crystal	symmetry	theory	result
tetragonal platinum(II) sulfide	-	PBEsol on HSE06 bands + SOC	isotropically averaged electron mobility μ<sub>e</sub> at 300 K 389.5 cm2/V·s; electron mobility (⊥ c, 300 K) 266.7 cm2/V·s; c-axis electron mobility at 300 K 635.1 cm2/V·s
In<sub>2</sub>CaBaAsP	C2/m, No. 12	HSE06 hybrid DFT	V/N 28.7 A^3/atom